GGA-PBEsol predicts that the band of the rock of SiH2 bonded to Cl and Si (mixed with the motion of the slab's own bonds; one mode per cell) at the reacting site after the step SiH3Cl(g) → SiH2Cl* + H* (at the two atoms of one dimer (bare Si and bare Si)) on adsorbate-free Si(001)-(2x1) (simulation cell of 2.4 nm²) (remark: not checked against measurements; the product may have lower forms) has an infrared intensity I$_⊥$ (per cell, field perpendicular to the surface plane) of 1.6 km/mol. RPBE on r2SCAN geometries gives Ir migration by the vacancy mechanism in ZrN [Fm-3m] (on N's site, paired with a vacancy of N, rich limits set by the pure elements or spontaneous vacancies, ignoring other compounds) (remark: the same calculation in r2SCAN missed its lab check; diffusion in real samples may be far faster) an activation energy of diffusion with equilibrium vacancies, Zr-rich of 3.07 eV and an activation energy of diffusion with equilibrium vacancies, N-rich of 5.05 eV. HSE06 hybrid DFT predicts that Ag on Ga's site in zinc-blende GaAs [F-43m] (in its lowest form at each charge) has a ΔE^f (q = 0, hydrostatic, ΔV/V$_0$ = -1.5%) of 38 meV, a ΔE^f (q = 0, hydrostatic, ΔV/V$_0$ = +1.5%) of -39 meV, a formation energy relative to the unstrained crystal at -2% biaxial strain in the (001) plane, most stable orientation, defect charge 0 of -92 meV, a formation energy relative to the unstrained crystal at +2% biaxial strain in the (001) plane, most stable orientation, defect charge 0 of -135 meV and a formation energy at -1% strain under [110] uniaxial stress relative to the unstrained crystal, charge state 0, energetically most favourable orientation of -16 meV. r2SCAN ΔSCF on HSE06 geometries gives an O atom (bonded to 1 Si at 1.59 Å and 1 Ga at 1.81 Å with an angle of 137°; 3.1 Å from the defect's centre; 1.1 Å into the amorphous SiO2 from the interface) at interstitial H (charge -1; 1.1 Å into the β-Ga2O3 from the interface) in a stack of β-Ga$_2$O$_3$(-201) capped with amorphous SiO$_2$ (remark: atoms' shifts narrowly missed their lab check; one small model of the interface; includes a wider rearrangement of the stack; a lower structure may be missing; includes this model's interface dipole) a ΔE$_B$(O 1s) relative to the mean line in defect-free β-Ga$_2$O$_3$ of -0.59 eV. rev-vdW-DF2//r2SCAN+rVV10 predicts that the reaction H(g) → H(surface) on Co(0001) + 28.5 H/nm² (adsorbed on the bare surface) (cell area 0.63 nm²) (remark: r2SCAN+rVV10 missed its lab check; a lower structure may exist; its electronic state is in doubt) has an average reaction energy from zero to this coverage of -2.70 eV. r2SCAN ΔSCF on r2SCAN+rVV10 geometries predicts that a C atom (in C2H5OSb; bonded to 3 H and C) of the adsorbed product of the step O-Sb(OEt)2* + H → O-Sb(OEt)* + EtOH (earlier: Sb(OEt)3 binds at O-H and loses OEt as EtOH) on α-cristobalite SiO$_2$(101) surface with 4.9 single silanol groups per nm² (at a coverage of 0.61/nm²) (remark: its lab check passed, but had no case like this; the product may have lower forms; less sure, as electrons probably drifted into a level that the hole pulls down) has a C 1s binding energy (referenced to the vacuum level of the adsorbate-free surface, calibrated to one measured line) of 289.94 eV. r2SCAN meta-GGA predicts that aluminum substituting for carbon in 4H-CSi (k-type C site, M = 1 μB (q = +2), M = 2 μB (q = +1), metastable structure at q = +1) (remark: the same atoms are lower as another defect; a lower electronic state was found; the spin is unsure; the carrier changes its orbital on the way; such barriers missed their lab check, and real ones can be far lower) has a Marcus activation energy for electron capture by the defect in charge state +2 of 0.47 eV and a ΔE$_b$ for h⁺ capture (Marcus), initial charge state +1 of 0.01 eV. rev-vdW-DF2 predicts that CCTBA on a clean Pd(111) surface (molecularly adsorbed at 0.61 per nm²) (remark: the same calculation in r2SCAN+rVV10 missed its lab check; partly dissociated, with a bond stretched by over 18%) has an adsorption energy (negative if bound) of -4.59 eV. GGA-PBEsol gives Sn at the (11-22)[1-100] symmetric tilt grain boundary in hcp Ru (1.06 solute atoms per nm²) (remark: the same calculation in r2SCAN missed its lab check) an impurity segregation energy at its preferred segregation site, relative to its preferred site in bulk ruthenium (negative if bound) of -0.58 eV. RPBE//rev-vdW-DF2 gives the reaction Al(iPr-amd)(CH3)2* → Al(iPr-amd)(CH3)* + CH3* on Al/Cu-terminated η2-CuAl(001) (axes b < c < a) (iPr-amd: N,N'-diisopropylacetamidinate) (remark: the top lies below the separated reactants or products) a saddle-point energy with respect to the gaseous reactant of 0.79 eV. r2SCAN + one-dimensional multiphonon theory with HSE06 coupling predicts that iridium substituting for tin in tetragonal rutile O$_2$Sn (N↑ − N↓ equivalent to 2 μB at q = +1 and 1 μB at q = 0) (remark: other routes probably dominate; such values missed their lab check badly, and real capture can be far faster) has an electron trapping cross-section at room temperature, direct multiphonon mechanism, trap charge +1 before capture of 2.4e-22 cm². r2SCAN+rVV10 predicts that a Si atom (in Cl5Si2; bonded to 2 Cl and Si, and to 2 O of the surface) of the adsorbed product of the step O-H* + Si2Cl6 → O-Si(SiCl3)Cl2* + HCl (SiCl3 = trichlorosilyl) on β-phase Ga$_2$O$_3$ (010) facet with a hydroxyl layer of 5.8 terminally bound and 5.8 bridge-bonded OH per nm² (at a coverage of 0.73/nm²) (remark: the product may have lower forms) has a Si-Cl bond length (min) of 2.08 Å, a distance from Si to its farthest bonded Cl neighbor of 2.32 Å, a Si–Si bond length of 2.34 Å, a min. Si-O bond length (to surface) of 1.65 Å, a longest Si–O(surf) bond length of 1.80 Å and a perpendicular height above the outermost heavy atom of the adsorbate-free substrate of 0.9 Å. r2SCAN meta-GGA predicts that the zirconium-hydrogen pair (Zr$_{Al}$–H$_{i}$) in AlN (charge 0, atom: Zr with 1 H at 1.86 Å and 5 N at 2.05 to 2.92 Å, part of the defect) has a QTAIM atomic charge of Zr in the ground state of 2.25 e. HSE06 hybrid DFT gives the gallium-vacancy pair (Ga$_{In}$–V$_{In}$) in bixbyite In$_2$O$_3$ [#206] (lowest-energy configuration for each charge state) (remark: the supercell may bias an open shell's anisotropy; not checked against measurements) a thermodynamic transition level ε(0/-1) relative to the valence band maximum at a hydrostatic volumetric strain of -1.5% of 2.147 eV, an E$_v$-referenced 0/-1 charge-state transition energy at -2% biaxial strain in the (001) plane, most favourable orientation of 1.971 eV, an E$_v$-referenced 0/-1 charge-state transition energy at +2% biaxial strain in the (001) plane, most favourable orientation of 2.141 eV, a (0/-1) charge transition level above the VBM at -1% strain under uniaxial stress along [110], most favorable defect orientation of 2.139 eV and a (0/-1) charge transition level above the VBM at +1% strain under uniaxial stress along [110], most favorable defect orientation of 2.205 eV. DFT-LDA gives rutile TiO2 with 2 Sc for Ti and 1 Mo for Ti in 16 formula units (lowest arrangement found, stress-free, space group Fmm2, the ideal rutile cell's axes a ≤ b) (remark: not checked against measurements; the rutile cell can't hold a distortion that may lower it; functionals give different space groups; the cell is polar, so this may be a frozen ferroelectric's response; undoped rutile TiO2 comes out much too soft; includes local shifts around the defects) an ionic polarization P$_{ion}$ (nominal charges) of 1.3 μC cm⁻². HSE06 ΔSCF on r2SCAN geometries gives an In atom (with a share of the trapped electrons; neighbours O at 2.07, 2.21, 2.34 and 2.47 Å; nearest metal In at 2.72 Å; 2.84 Å from the defect) at interstitial H (charge -1; as a hydroxyl; nearest metals Ga at 2.3 Å, Zn at 2.6 Å, Ga at 2.6 Å, In at 2.8 Å and In at 2.8 Å) in amorphous In-Ga-Zn-O (In:Ga:Zn = 2:1:3) (remark: not checked against measurements; a learned potential made the glass; metals trap two of the electrons, and in HSE06 such forms are almost never as stable as charge +1; includes a lasting rearrangement of the glass; without the cell's charged background, about 0.2 eV higher per unit of positive charge) an In 3d BE shift vs. mean In BE of the defect-free film of -0.18 eV. LC-ωPBE-D3(BJ)/SMD//B3LYP-D4 gives the attack of HF$_2$⁻, accompanied by NH$_4$⁺, that cleaves the Ti–O bond of Ti(OH)$_3$-OTi(OH)$_3$ (a molecular model of TiO$_2$) in water (1 M pre-complexed etchant, +3 explicit H2O, new metal-ligand bond forms first) (remark: this method missed its lab check; B3LYP-D4 and ωB97M-V disagree, so the saddle may be misplaced; the metal has fewer neighbors than in many solids, so may react far more easily than its film; the metal may hold too few waters; ωB97M-V's barriers on metals are below measured ones; forms with a further bridge, which can be much lower, were left out) a Gibbs energy of activation at 25 °C taken as the largest increase from the reactants or any preceding minimum of 44.5 kJ mol⁻¹ and a log10 k (Eyring, per bond, k in s⁻¹, 25 °C, 1 M preassociated etchant) of 5.0. r2SCAN meta-GGA predicts that an O atom (bonded to 2 In and 2 Zn; 3.24 Å from the defect) at an O vacancy holding one H (charge -1; as H on metal; the missing O was bonded to 3 In and 1 Zn; nearest metals Zn at 1.8 Å, In at 1.9 Å, Zn at 2.0 Å, In at 2.8 Å and In at 3.7 Å) in amorphous indium-zinc oxide (1:3 In:Zn) (remark: not checked against measurements; a learned potential made the glass; it may ionize in a larger cell; metals trap two of the electrons, and in HSE06 such forms are almost never as stable as charge +1; includes a lasting rearrangement of the glass; without the cell's charged background, about 0.2 eV higher per unit of positive charge; with the core hole its sign may differ) has an initial-state O 1s binding energy relative to the average for oxygen in the defect-free film of -0.20 eV and an initial-state O 1s core-level shift (CLS) from the same atom's binding energy in the pristine structure of -0.05 eV. transition-state theory on ωB97M-V//r2SCAN+rVV10 predicts that the ligand transfer F* + TiCl4 → Cl* + TiFCl3, which hands Cl to a top Zr atom (originally bonded to 6 F; already with 2 Cl in place of as many F) on β-phase ZrF$_4$(100) (cell area 1.54 nm²) (remark: r2SCAN+rVV10 missed its lab check on barriers; a higher saddle may lie on the way; other bonds change too; the barrier may be largely the molecule's release from another site; the products lie above the transition state; the saddle may be that of another motion) has a log10 of the reaction rate per free site (s⁻¹) from the gas at 1 Torr and 250 °C of 4.2, a log10 of the reaction rate per free site (s⁻¹) from the gas at 1 Torr and 350 °C of 3.5, a base-10 logarithm of the forward rate constant in s⁻¹ at 150 °C, with the adsorbed state as the initial state of 8.7, a base-10 logarithm of the forward rate constant in s⁻¹ at 250 °C, with the adsorbed state as the initial state of 9.3 and a base-10 logarithm of the forward rate constant in s⁻¹ at 350 °C, with the adsorbed state as the initial state of 9.8. r2SCAN on r2SCAN+rVV10 geometries gives a surface Al atom (bonded to 3 O, and to S of the adsorbate; level with the adsorbate-free surface's top heavy atom) beside reacted EtSH (split into C2H5S (on Al) and H (on O)) on bare amorphous Al2O3 (coverage 0.90 per nm²) (remark: one small patch, and a learned potential made the glass; other products may be lower) an atoms-in-molecules (AIM) charge on Al in the ground state of 2.43 e and a net Bader charge of the core-ionized aluminum atom, core-hole charge included of 2.71 e. DD-r2SCAN predicts that scandium substituting for zirconium in monoclinic O$_2$Zr [#14] (N↑ − N↓ equivalent to 1 μB at q = 0 and 0 μB at q = -1) (remark: the same atoms are lower as another defect; such values missed their lab check) has an E$_{em}$ for electron capture at q = 0 (vertical, if radiative) of 3.60 eV. rev-vdW-DF2 gives the reaction Ni(dmap)2* → Ni(CH3N(CH3)CHCH(CH3)O)(dmap)* + H* on Ni/Si-terminated NiSi(111) precovered with 1.3 dmap per nm² (1.54 nm² cell, dmap: 1-dimethylamino-2-propoxide) (remark: this method missed its lab check on clean surfaces' barriers; further bonds break past the saddle) a forward barrier E$_a$,fwd, referenced to the adsorbed reactant of 1.66 eV and a saddle-point energy with respect to the gaseous reactant of -2.62 eV. r2SCAN+rVV10//rev-vdW-DF2 gives Al(Me-amd)Cl* → AlCl* + Me-amd* on the Al/Ru-terminated RuAl(110) surface (Me-amd: N,N'-dimethylacetamidinate) (remark: the same calculation in rev-vdW-DF2 missed its lab check; the slab's lower magnetic state isn't used; the top lies below the separated reactants or products) a forward barrier E$_a$,fwd, referenced to the adsorbed reactant of 0.06 eV. ωB97M-V/SMD//B3LYP-D4 predicts that the first intermediate in the aqueous cleavage of the Ge-Ge bond of Ge(OH)2-Ge on an edge of a ten-atom cage cut from germanium and capped with H, as on a (100) face (a cluster model of germanium) by OH⁻ (3 further explicit waters, etchant at 1 mol/L, associative path; at this point: adduct) has a WBI of the Ge–Ge bond to the leaving group of 0.90, an IAO partial charge of the central Ge of 0.97 e and an IAO charge on the leaving Ge of 0.00 e. r2SCAN meta-GGA gives an In atom (bonded to 6 O; 3.43 Å from the defect) at an O vacancy (charge +2; the missing O was bonded to 1 In and 2 Ga; nearest metals Ga at 2.5 Å, In at 2.7 Å, In at 3.4 Å, Ga at 3.6 Å and Ga at 3.7 Å) in amorphous indium-gallium oxide (1:5 In:Ga) (remark: not checked against measurements; a learned potential made the glass; includes a lasting rearrangement of the glass; without the cell's charged background, about 0.2 eV higher per unit of positive charge; with the core hole its sign may differ) an initial-state In 1s binding energy relative to the average for indium in the defect-free film of -0.13 eV and an initial-state In 1s core-level shift (CLS) from the same atom's binding energy in the pristine structure of -0.30 eV. RPBE gives a lone Ta ad-atom on Rh(110) (remark: the same calculation in r2SCAN+rVV10 missed its lab check on barriers; the adatom is metastable, as it's lower once it enters or rearranges the surface) a minimum activation energy for surface diffusion by hopping of 0.309 eV, a surface migration energy by the hopping mechanism, second easiest direction of 1.946 eV and an exchange-mechanism migration barrier of the adatom at the surface of 0.300 eV. LAK on r2SCAN geometries predicts that an O atom (of a hydroxyl; neighbours Ga at 1.90 Å (which has 4 O), Zn at 2.00 Å (5 O); H at 1.000 Å; 1.0 Å from the defect) at interstitial H (charge +1; as a hydroxyl; nearest metals Ga at 2.2 Å, Ga at 2.4 Å, Zn at 2.5 Å, In at 3.0 Å and In at 3.0 Å) in amorphous In-Ga-Zn-O (In:Ga:Zn = 3:2:1) (remark: such values missed their lab check; a learned potential made the glass) has an oxygen-17 quadrupolar coupling C_Q of 5.75 MHz and a quadrupolar asymmetry of 0.62. LDA on r2SCAN+rVV10 geometries gives a shorted capacitor of polar (Pca21) ZrO2 (001) between Mo(110) electrodes (8 cation planes thick, bcc Mo strained to fit the film, abrupt single-domain model, polarization counted from cubic fluorite, with 1/2 F added for each outermost cation at its top interface, polarized toward the top interface) (remark: not checked against measurements) a change in conduction band offset at the top electrode relative to the stoichiometric interface of 0.16 eV. HSE06 hybrid DFT predicts that C_O + F near the interface of amorphous Al$_2$O$_3$ on amorphous InGaZnO$_4$ (2.8 Å into the a-InGaZnO$_4$ from interface 1) (remark: one site in one model; includes a wider rearrangement of the stack; an unsure charge correction; not checked against measurements) has a F binding energy relative to interstitial F 6.3 Å into a-InGaZnO$_4$, positive if bound, E$_F$ at the VBM of a-InGaZnO$_4$ of 0.81 eV, a binding energy relative to interstitial F 6.3 Å into amorphous InGaZnO$_4$, bound positive, midgap Fermi level of amorphous InGaZnO$_4$ of 0.81 eV and an energy to release F to an interstitial site 6.3 Å into amorphous InGaZnO$_4$, Fermi level at the CBM of amorphous InGaZnO$_4$ of 0.92 eV. HSE06 ΔSCF predicts that a Ge atom (bonded to 1 H at 1.62 Å and 3 Ge at 2.44 Å; bonded to the added H; 3.9 Å into the Ge from the interface) at interstitial H (charge -1; 5.0 Å into the Ge from the interface) in a stack of GeO2 on Ge(001) (remark: atoms' shifts narrowly missed their lab check; one small model of the interface) has a change in the same atom's Ge 2p binding energy on introducing the defect of -0.55 eV. RPBE on rescaled r2SCAN geometries predicts that a nitrogen interstitial in CW$_2$ [#162] (N on the C site with the host atom pushed off it, p(N$_2$) = 1 bar, assuming no compound formation) (remark: not checked against measurements; the lowest interstitial has a host atom off its site, which may take a high barrier to reach; in the undisturbed crystal it would dissolve less, bind to vacancies more strongly and perhaps move faster) has a log10 of the equilibrium concentration of dissolved N in atoms per host atom at 100 °C of -23.9, a log10 of the equilibrium concentration of dissolved N in atoms per host atom at 400 °C of -15.2 and a log10 of the equilibrium concentration of dissolved N in atoms per host atom at 800 °C of -11.1. TASK predicts that Si on C's site near the interface of SiO2 on the polar faces of 4H-SiC (model 3) (0.5 Å into the 4H-SiC from interface 2, the C face, (000-1), of 4H-SiC against SiO2, at a site bonded to 4 Si) (remark: one site in one model; one charge is only metastable; includes a wider rearrangement of the stack; not converged with the cell's size; the same calculation in HSE06 missed its lab check) has a thermodynamic charge-state transition energy (+2/+1) measured from the valence band top of 4H-SiC of -1.14 eV.